At the DD-RSH-CAM level, Ti-site Al in lithium titanium fluoride LiTiF₅ (space group C2/c) (remark: further charges may be stable) shows a (+/0) level relative to the valence band maximum of 3.84 eV, a (+/0) level's depth below the conduction band minimum of 6.97 eV, a (0/-) level relative to the valence band maximum of 4.63 eV and a (0/-) level's depth below the conduction band minimum of 6.17 eV. At the r2SCAN with HSE06 band edges level, P-site S in calcium monophosphide (space group P6̄2m) (4h site at (1/3, 2/3, 0.2)) (remark: further charges may be stable) shows an unpaired-electron count n_unp at a net charge of 0 of 1 and an unpaired-electron count n_unp at a net charge of -1 of 0.00.